DFT results

Calculations on CN<sub>4</sub>Si<sub>2</sub> (space group Aea2) (+3.6% biaxial strain parallel to (001), zero out-of-plane strain) with GFN1-xTB (tight binding) yield a strain energy of 42.05 meV/atom and a mean in-plane stress σ<sub>∥</sub> (positive = tensile) of 12.14 GPa.